Relaxed structures from a DFT study of these cases:
- the reaction Sn(NH3)* + NH3(g) → Sn(NH3)2* at a top Sn atom (originally bonded to 5 O and 1 F) on fluorinated rutile SnO2(110), with 9.3 F per nm²
- the reaction Sn(NH3)2* + 4 F* → Sn vacancy + SnF4(NH3)2(g) at a top Sn atom (originally bonded to 5 O and 1 F) on fluorinated rutile SnO2(110), with 9.3 F per nm²
- the reaction Sn* + 4 F* → Sn vacancy + SnF4(g) at a top Sn atom (originally bonded to 5 O and 1 F) on fluorinated rutile SnO2(110), with 9.3 F per nm²
- the reaction Sn* + 4 F* + 2 NH3(g) → Sn vacancy + SnF4(NH3)2(g) at a top Sn atom (originally bonded to 5 O and 1 F) on fluorinated rutile SnO2(110), with 9.3 F per nm²
- a top Sn atom (originally bonded to 5 O and 1 F) carrying 1 NH3 on fluorinated rutile SnO2(110), with 9.3 F per nm²
- a top Sn atom (originally bonded to 5 O and 1 F) carrying 2 NH3 on fluorinated rutile SnO2(110), with 9.3 F per nm²

They can include metastable forms and reference structures, such as a clean host or a free molecule. Learned potentials proposed many of the starting structures, and made any amorphous part.

A slab (F24H6N2O84Sn48), relaxed in r2SCAN+rVV10 with the first 78 atoms held:
164
Lattice="11.7086 0 0 4.0184 10.9974 0 0 0 35" pbc="T T F"
F 2.622 1.834 6.001
F 5.241 3.667 6.001
F 7.865 5.499 6.001
F 10.487 7.33 6.001
F 13.108 9.16 6
F 4.019 10.996 6
F 7.162 0.92 6.77
F 9.783 2.751 6.77
F 12.404 4.586 6.769
F 3.317 6.419 6.77
F 5.939 8.251 6.77
F 8.559 10.085 6.769
Sn 11.705 0.003 7.896
Sn 2.618 1.837 7.897
Sn 5.239 3.67 7.898
Sn 7.86 5.502 7.898
Sn 10.481 7.336 7.897
Sn 13.102 9.168 7.897
O 9.626 0.187 8.003
O 4.697 1.655 8.011
O 12.247 2.02 8.004
O 7.318 3.487 8.01
O 3.159 3.853 8.006
O 9.939 5.321 8.011
O 5.781 5.686 8.006
O 12.56 7.154 8.012
O 8.402 7.519 8.005
O 3.473 8.987 8.01
O 11.023 9.352 8.005
O 6.094 10.82 8.011
Sn 5.851 0.004 8.1
Sn 8.472 1.837 8.101
Sn 11.093 3.67 8.098
Sn 13.714 5.503 8.1
Sn 4.627 7.336 8.1
Sn 7.248 9.169 8.099
O 7.161 0.921 9.353
O 9.782 2.755 9.352
O 12.402 4.587 9.352
O 3.316 6.42 9.352
O 5.937 8.254 9.352
O 8.558 10.087 9.352
O 11.704 0.006 9.982
O 2.617 1.838 9.983
O 5.239 3.671 9.983
O 7.86 5.503 9.983
O 10.481 7.336 9.983
O 13.102 9.17 9.983
Sn 1.308 0.92 11.277
Sn 3.929 2.753 11.277
Sn 6.55 4.586 11.278
Sn 9.171 6.419 11.278
Sn 11.792 8.252 11.277
Sn 14.413 10.085 11.277
O 9.217 0.772 11.363
Sn 7.162 0.921 11.416
O 5.106 1.071 11.364
O 11.839 2.604 11.364
Sn 9.783 2.753 11.415
O 7.727 2.903 11.363
O 2.751 4.437 11.364
Sn 12.404 4.586 11.414
O 10.348 4.736 11.364
O 5.373 6.27 11.362
Sn 3.317 6.42 11.415
O 12.969 6.569 11.362
O 7.994 8.103 11.363
Sn 5.938 8.252 11.415
O 3.882 8.402 11.363
O 10.614 9.936 11.362
Sn 8.559 10.085 11.415
O 6.503 10.235 11.362
O 11.706 0.004 12.594
O 2.618 1.837 12.595
O 5.239 3.671 12.595
O 7.86 5.504 12.595
O 10.482 7.336 12.595
O 13.102 9.169 12.594
O 7.165 0.918 13.409
O 9.772 2.741 13.465
O 12.399 4.586 13.454
O 3.314 6.424 13.456
O 5.941 8.258 13.456
O 8.572 10.091 13.467
Sn 11.703 0.004 14.625
Sn 2.626 1.844 14.635
Sn 5.246 3.66 14.647
Sn 7.852 5.5 14.636
Sn 10.483 7.337 14.628
Sn 13.097 9.175 14.631
O 9.662 0.145 14.678
O 4.663 1.694 14.67
O 12.279 1.988 14.713
O 7.293 3.533 14.673
O 3.186 3.826 14.702
O 9.913 5.358 14.709
O 5.797 5.652 14.702
O 12.54 7.185 14.705
O 8.423 7.482 14.714
O 3.449 9.017 14.708
O 11.049 9.303 14.674
O 6.069 10.857 14.711
Sn 5.893 0.032 14.784
Sn 8.43 1.807 14.79
Sn 11.082 3.664 14.76
Sn 13.713 5.502 14.771
Sn 4.629 7.337 14.771
Sn 7.259 9.179 14.767
O 7.158 0.917 16.034
O 9.764 2.742 16.06
O 12.395 4.584 16.06
O 3.315 6.421 16.068
O 5.945 8.257 16.06
O 8.582 10.109 16.071
O 11.66 0.046 16.7
O 2.683 1.813 16.722
O 5.261 3.632 16.733
O 7.859 5.446 16.718
O 10.46 7.393 16.706
O 13.081 9.187 16.713
Sn 1.304 0.935 17.926
Sn 9.157 6.427 17.929
Sn 14.392 10.105 17.936
O 11.838 2.571 18.028
Sn 3.964 2.73 18.008
O 2.766 4.392 18.046
Sn 6.561 4.544 18.002
O 10.315 4.778 18.009
O 5.411 6.24 18.042
O 12.935 6.616 18.049
O 8.026 8.095 18.028
Sn 11.778 8.275 17.953
O 3.847 8.45 18.039
O 6.472 10.282 17.991
Sn 9.733 2.755 18.091
Sn 12.395 4.588 18.139
Sn 3.325 6.41 18.143
Sn 5.94 8.263 18.137
Sn 8.579 10.133 18.104
O 9.177 0.729 18.242
O 7.687 2.871 18.277
O 10.667 9.949 18.296
O 5.154 1.102 18.37
Sn 7.211 0.887 19.225
F 11.705 0.01 19.291
F 2.572 1.845 19.304
F 5.131 3.822 19.316
F 7.867 5.545 19.302
F 10.472 7.325 19.299
F 13.112 9.16 19.338
F 9.955 2.949 20.017
F 12.396 4.61 20.045
F 3.288 6.46 20.048
F 5.891 8.262 20.042
F 8.193 9.96 20.013
F 6.566 2.126 20.59
H 9.548 1.502 20.711
H 9.56 10.166 20.772
N 8.855 0.77 20.9
N 10.513 10.519 20.941
H 13.344 10.875 21.007
H 11.122 9.729 21.124
H 6.457 0.12 21.759
H 8.413 1.022 21.777

A slab (F24H6N2O84Sn48), relaxed in r2SCAN+rVV10 with the first 78 atoms held:
164
Lattice="11.7086 0 0 4.0184 10.9974 0 0 0 35" pbc="T T F"
F 2.622 1.834 6.001
F 5.241 3.667 6.001
F 7.865 5.499 6.001
F 10.487 7.33 6.001
F 13.108 9.16 6
F 4.019 10.996 6
F 7.162 0.92 6.77
F 9.783 2.751 6.77
F 12.404 4.586 6.769
F 3.317 6.419 6.77
F 5.939 8.251 6.77
F 8.559 10.085 6.769
Sn 11.705 0.003 7.896
Sn 2.618 1.837 7.897
Sn 5.239 3.67 7.898
Sn 7.86 5.502 7.898
Sn 10.481 7.336 7.897
Sn 13.102 9.168 7.897
O 9.626 0.187 8.003
O 4.697 1.655 8.011
O 12.247 2.02 8.004
O 7.318 3.487 8.01
O 3.159 3.853 8.006
O 9.939 5.321 8.011
O 5.781 5.686 8.006
O 12.56 7.154 8.012
O 8.402 7.519 8.005
O 3.473 8.987 8.01
O 11.023 9.352 8.005
O 6.094 10.82 8.011
Sn 5.851 0.004 8.1
Sn 8.472 1.837 8.101
Sn 11.093 3.67 8.098
Sn 13.714 5.503 8.1
Sn 4.627 7.336 8.1
Sn 7.248 9.169 8.099
O 7.161 0.921 9.353
O 9.782 2.755 9.352
O 12.402 4.587 9.352
O 3.316 6.42 9.352
O 5.937 8.254 9.352
O 8.558 10.087 9.352
O 11.704 0.006 9.982
O 2.617 1.838 9.983
O 5.239 3.671 9.983
O 7.86 5.503 9.983
O 10.481 7.336 9.983
O 13.102 9.17 9.983
Sn 1.308 0.92 11.277
Sn 3.929 2.753 11.277
Sn 6.55 4.586 11.278
Sn 9.171 6.419 11.278
Sn 11.792 8.252 11.277
Sn 14.413 10.085 11.277
O 9.217 0.772 11.363
Sn 7.162 0.921 11.416
O 5.106 1.071 11.364
O 11.839 2.604 11.364
Sn 9.783 2.753 11.415
O 7.727 2.903 11.363
O 2.751 4.437 11.364
Sn 12.404 4.586 11.414
O 10.348 4.736 11.364
O 5.373 6.27 11.362
Sn 3.317 6.42 11.415
O 12.969 6.569 11.362
O 7.994 8.103 11.363
Sn 5.938 8.252 11.415
O 3.882 8.402 11.363
O 10.614 9.936 11.362
Sn 8.559 10.085 11.415
O 6.503 10.235 11.362
O 11.706 0.004 12.594
O 2.618 1.837 12.595
O 5.239 3.671 12.595
O 7.86 5.504 12.595
O 10.482 7.336 12.595
O 13.102 9.169 12.594
O 7.168 0.925 13.415
O 9.769 2.744 13.481
O 12.39 4.577 13.459
O 3.315 6.419 13.454
O 5.941 8.255 13.455
O 8.575 10.097 13.464
Sn 11.703 0.001 14.632
Sn 2.618 1.84 14.623
Sn 5.247 3.665 14.631
Sn 7.856 5.502 14.632
Sn 10.484 7.336 14.623
Sn 13.1 9.179 14.63
O 9.665 0.147 14.68
O 4.661 1.697 14.681
O 12.272 1.983 14.712
O 7.294 3.538 14.681
O 3.185 3.822 14.708
O 9.913 5.356 14.713
O 5.8 5.657 14.696
O 12.54 7.187 14.708
O 8.424 7.483 14.699
O 3.453 9.015 14.696
O 11.051 9.304 14.681
O 6.068 10.852 14.699
Sn 5.895 0.036 14.789
Sn 8.437 1.813 14.813
Sn 11.07 3.654 14.797
Sn 13.707 5.498 14.766
Sn 4.629 7.338 14.77
Sn 7.261 9.178 14.757
O 7.159 0.919 16.043
O 9.75 2.731 16.124
O 12.396 4.581 16.063
O 3.317 6.42 16.061
O 5.951 8.262 16.067
O 8.575 10.097 16.063
O 11.679 0.02 16.713
O 2.661 1.789 16.697
O 5.265 3.667 16.707
O 7.866 5.474 16.713
O 10.451 7.394 16.697
O 13.108 9.195 16.707
Sn 1.311 0.925 17.942
Sn 3.947 2.744 17.911
Sn 9.176 6.422 17.942
Sn 11.789 8.274 17.911
O 11.859 2.558 18.01
O 2.77 4.391 18.018
Sn 6.568 4.567 17.969
O 10.311 4.772 18.009
O 12.932 6.603 18.017
O 3.861 8.446 18.049
Sn 14.4 10.11 17.969
Sn 12.381 4.571 18.144
O 5.407 6.235 18.051
Sn 3.309 6.415 18.131
O 8.036 8.091 18.065
Sn 5.943 8.257 18.143
Sn 8.595 10.11 18.096
O 6.506 10.28 18.065
O 5.145 1.115 18.226
Sn 9.724 2.713 18.205
O 10.67 9.958 18.226
O 9.162 0.694 18.325
O 7.635 2.878 18.323
Sn 7.122 0.893 19.186
F 2.634 1.85 19.289
F 5.152 3.767 19.306
F 7.861 5.548 19.299
F 10.499 7.347 19.289
F 13.165 9.053 19.306
F 4.056 10.988 19.299
F 10.161 3.02 20.035
F 12.492 4.649 20.043
F 3.32 6.423 20.038
F 5.955 8.267 20.051
F 8.542 10.072 20.061
F 8.187 1.642 20.643
H 5.235 2.458 20.719
H 11.965 9.58 20.716
N 5.614 1.528 20.85
N 11.223 10.258 20.849
H 4.851 0.853 20.893
H 10.327 9.776 20.897
H 6.129 1.544 21.722
H 11.421 10.737 21.72

A slab (F24H6N2O84Sn48), relaxed in r2SCAN+rVV10 with the first 78 atoms held:
164
Lattice="11.7086 0 0 4.0184 10.9974 0 0 0 35" pbc="T T F"
F 2.622 1.834 6.001
F 5.241 3.667 6.001
F 7.865 5.499 6.001
F 10.487 7.33 6.001
F 13.108 9.16 6
F 4.019 10.996 6
F 7.162 0.92 6.77
F 9.783 2.751 6.77
F 12.404 4.586 6.769
F 3.317 6.419 6.77
F 5.939 8.251 6.77
F 8.559 10.085 6.769
Sn 11.705 0.003 7.896
Sn 2.618 1.837 7.897
Sn 5.239 3.67 7.898
Sn 7.86 5.502 7.898
Sn 10.481 7.336 7.897
Sn 13.102 9.168 7.897
O 9.626 0.187 8.003
O 4.697 1.655 8.011
O 12.247 2.02 8.004
O 7.318 3.487 8.01
O 3.159 3.853 8.006
O 9.939 5.321 8.011
O 5.781 5.686 8.006
O 12.56 7.154 8.012
O 8.402 7.519 8.005
O 3.473 8.987 8.01
O 11.023 9.352 8.005
O 6.094 10.82 8.011
Sn 5.851 0.004 8.1
Sn 8.472 1.837 8.101
Sn 11.093 3.67 8.098
Sn 13.714 5.503 8.1
Sn 4.627 7.336 8.1
Sn 7.248 9.169 8.099
O 7.161 0.921 9.353
O 9.782 2.755 9.352
O 12.402 4.587 9.352
O 3.316 6.42 9.352
O 5.937 8.254 9.352
O 8.558 10.087 9.352
O 11.704 0.006 9.982
O 2.617 1.838 9.983
O 5.239 3.671 9.983
O 7.86 5.503 9.983
O 10.481 7.336 9.983
O 13.102 9.17 9.983
Sn 1.308 0.92 11.277
Sn 3.929 2.753 11.277
Sn 6.55 4.586 11.278
Sn 9.171 6.419 11.278
Sn 11.792 8.252 11.277
Sn 14.413 10.085 11.277
O 9.217 0.772 11.363
Sn 7.162 0.921 11.416
O 5.106 1.071 11.364
O 11.839 2.604 11.364
Sn 9.783 2.753 11.415
O 7.727 2.903 11.363
O 2.751 4.437 11.364
Sn 12.404 4.586 11.414
O 10.348 4.736 11.364
O 5.373 6.27 11.362
Sn 3.317 6.42 11.415
O 12.969 6.569 11.362
O 7.994 8.103 11.363
Sn 5.938 8.252 11.415
O 3.882 8.402 11.363
O 10.614 9.936 11.362
Sn 8.559 10.085 11.415
O 6.503 10.235 11.362
O 11.706 0.004 12.594
O 2.618 1.837 12.595
O 5.239 3.671 12.595
O 7.86 5.504 12.595
O 10.482 7.336 12.595
O 13.102 9.169 12.594
O 12.408 4.588 13.446
O 5.934 8.252 13.447
O 7.162 0.921 13.46
O 9.763 2.739 13.459
O 3.316 6.42 13.45
O 8.578 10.1 13.459
O 12.259 1.996 14.646
Sn 5.246 3.672 14.603
Sn 7.864 5.498 14.626
Sn 10.477 7.341 14.626
Sn 13.095 9.168 14.602
O 6.082 10.843 14.646
Sn 0.02 0.016 14.671
O 9.669 0.148 14.736
O 4.654 1.694 14.736
Sn 2.594 1.825 14.671
O 7.3 3.522 14.672
Sn 11.082 3.67 14.743
O 3.182 3.808 14.734
O 9.917 5.361 14.677
O 5.811 5.658 14.674
O 12.531 7.182 14.674
O 8.424 7.479 14.677
O 3.451 9.031 14.733
Sn 7.26 9.169 14.743
O 11.042 9.318 14.672
Sn 5.867 0.024 14.812
Sn 8.456 1.819 14.812
Sn 13.708 5.498 14.77
Sn 4.633 7.341 14.77
O 3.316 6.42 16.035
O 7.161 0.921 16.115
O 9.767 2.797 16.062
O 12.373 4.583 16.051
O 5.968 8.255 16.051
O 8.575 10.042 16.062
O 5.31 3.694 16.645
O 13.032 9.145 16.644
O 7.889 5.484 16.7
O 10.452 7.355 16.7
O 0.098 0.075 16.764
O 2.516 1.767 16.765
Sn 3.935 2.768 17.742
Sn 14.406 10.073 17.741
O 9.192 0.761 17.921
O 5.13 1.081 17.921
O 2.772 4.434 17.929
Sn 6.561 4.61 17.941
Sn 11.78 8.23 17.94
O 3.861 8.407 17.929
O 5.408 6.25 18.005
Sn 9.171 6.419 17.961
O 12.933 6.59 18.004
O 11.846 2.58 18.115
Sn 9.792 2.742 18.117
Sn 12.417 4.576 18.134
O 10.314 4.761 18.09
Sn 3.316 6.42 18.111
O 8.028 8.077 18.09
Sn 5.924 8.264 18.135
Sn 8.55 10.096 18.117
O 6.496 10.259 18.113
O 7.686 2.932 18.195
O 10.656 9.908 18.194
Sn 1.307 0.92 18.363
Sn 7.16 0.922 18.412
F 5.174 3.793 19.199
F 13.168 9.049 19.199
F 3.038 2.062 19.316
F 7.854 5.521 19.301
F 10.488 7.318 19.3
F 15.304 10.784 19.314
F 12.434 4.64 20.038
F 3.316 6.42 20.014
F 5.907 8.2 20.038
F 9.681 2.658 20.056
F 8.661 10.179 20.056
F 1.313 0.915 20.282
H 5.288 2.236 20.273
H 13.037 10.6 20.267
N 8.297 0.302 20.394
N 6.017 1.544 20.399
H 5.539 0.682 20.68
H 8.78 1.161 20.674
H 6.601 1.883 21.156
H 11.727 10.965 21.151

A slab (F24H6N2O84Sn48), relaxed in r2SCAN+rVV10 with the first 78 atoms held:
164
Lattice="11.7086 0 0 4.0184 10.9974 0 0 0 35" pbc="T T F"
F 2.622 1.834 6.001
F 5.241 3.667 6.001
F 7.865 5.499 6.001
F 10.487 7.33 6.001
F 13.108 9.16 6
F 4.019 10.996 6
F 7.162 0.92 6.77
F 9.783 2.751 6.77
F 12.404 4.586 6.769
F 3.317 6.419 6.77
F 5.939 8.251 6.77
F 8.559 10.085 6.769
Sn 11.705 0.003 7.896
Sn 2.618 1.837 7.897
Sn 5.239 3.67 7.898
Sn 7.86 5.502 7.898
Sn 10.481 7.336 7.897
Sn 13.102 9.168 7.897
O 9.626 0.187 8.003
O 4.697 1.655 8.011
O 12.247 2.02 8.004
O 7.318 3.487 8.01
O 3.159 3.853 8.006
O 9.939 5.321 8.011
O 5.781 5.686 8.006
O 12.56 7.154 8.012
O 8.402 7.519 8.005
O 3.473 8.987 8.01
O 11.023 9.352 8.005
O 6.094 10.82 8.011
Sn 5.851 0.004 8.1
Sn 8.472 1.837 8.101
Sn 11.093 3.67 8.098
Sn 13.714 5.503 8.1
Sn 4.627 7.336 8.1
Sn 7.248 9.169 8.099
O 7.161 0.921 9.353
O 9.782 2.755 9.352
O 12.402 4.587 9.352
O 3.316 6.42 9.352
O 5.937 8.254 9.352
O 8.558 10.087 9.352
O 11.704 0.006 9.982
O 2.617 1.838 9.983
O 5.239 3.671 9.983
O 7.86 5.503 9.983
O 10.481 7.336 9.983
O 13.102 9.17 9.983
Sn 1.308 0.92 11.277
Sn 3.929 2.753 11.277
Sn 6.55 4.586 11.278
Sn 9.171 6.419 11.278
Sn 11.792 8.252 11.277
Sn 14.413 10.085 11.277
O 9.217 0.772 11.363
Sn 7.162 0.921 11.416
O 5.106 1.071 11.364
O 11.839 2.604 11.364
Sn 9.783 2.753 11.415
O 7.727 2.903 11.363
O 2.751 4.437 11.364
Sn 12.404 4.586 11.414
O 10.348 4.736 11.364
O 5.373 6.27 11.362
Sn 3.317 6.42 11.415
O 12.969 6.569 11.362
O 7.994 8.103 11.363
Sn 5.938 8.252 11.415
O 3.882 8.402 11.363
O 10.614 9.936 11.362
Sn 8.559 10.085 11.415
O 6.503 10.235 11.362
O 11.706 0.004 12.594
O 2.618 1.837 12.595
O 5.239 3.671 12.595
O 7.86 5.504 12.595
O 10.482 7.336 12.595
O 13.102 9.169 12.594
O 7.161 0.914 13.405
O 9.773 2.732 13.472
O 12.422 4.547 13.457
O 3.329 6.4 13.456
O 5.958 8.244 13.459
O 8.571 10.109 13.475
Sn 2.615 1.83 14.622
Sn 5.255 3.666 14.64
Sn 7.877 5.508 14.614
Sn 13.096 9.166 14.617
Sn 4.011 10.978 14.639
O 9.666 0.144 14.68
O 4.659 1.703 14.701
O 12.262 1.968 14.74
O 7.297 3.536 14.665
O 3.188 3.812 14.746
O 9.938 5.35 14.651
O 5.81 5.656 14.718
O 12.54 7.163 14.674
Sn 10.493 7.324 14.662
O 8.444 7.501 14.705
O 3.458 9 14.663
O 11.038 9.291 14.694
O 6.066 10.847 14.69
Sn 5.895 0.032 14.791
Sn 8.428 1.803 14.787
Sn 11.08 3.654 14.762
Sn 13.714 5.492 14.768
Sn 4.638 7.334 14.775
Sn 7.269 9.181 14.769
O 7.159 0.921 16.027
O 9.728 2.774 16.088
O 12.394 4.556 16.073
O 3.31 6.416 16.064
O 5.953 8.286 16.075
O 8.544 10.176 16.101
O 7.968 5.488 16.639
O 13.129 9.104 16.64
O 2.626 1.754 16.703
O 5.287 3.674 16.739
O 3.995 10.919 16.732
O 10.514 7.29 16.774
Sn 3.907 2.746 17.883
Sn 6.637 4.684 17.906
F 9.364 0.745 17.977
Sn 1.256 0.895 17.963
O 2.784 4.366 18.034
O 5.395 6.25 17.97
O 8.055 8.159 18.031
Sn 11.893 8.181 17.976
F 10.582 9.806 17.973
Sn 14.408 9.944 17.983
O 11.794 2.528 18.056
Sn 9.714 2.784 18.113
O 10.344 4.73 18.143
Sn 3.348 6.378 18.14
Sn 9.154 6.424 18.074
O 12.994 6.504 18.086
O 3.92 8.369 18.087
Sn 8.547 10.168 18.132
Sn 12.409 4.526 18.151
Sn 5.988 8.231 18.158
O 6.491 10.293 18.174
O 7.622 2.866 18.28
O 5.11 1.191 18.387
O 13.011 9.266 19.233
F 2.546 1.882 19.261
F 5.269 3.67 19.333
O 7.843 5.513 19.273
F 10.532 7.373 19.342
F 15.678 10.976 19.305
Sn 6.563 1.898 19.741
H 12.12 10.506 19.851
F 9.65 2.371 20.019
F 3.423 6.272 20.045
F 8.938 10.009 20.025
F 12.425 4.454 20.062
F 6.007 8.223 20.068
N 7.448 0.097 20.438
H 7.653 4.272 20.599
H 10.629 10.521 20.622
N 7.434 3.397 21.117
F 5.299 1.699 21.185
H 7.916 0.274 21.323
H 8.316 3.083 21.513
H 6.761 3.595 21.852
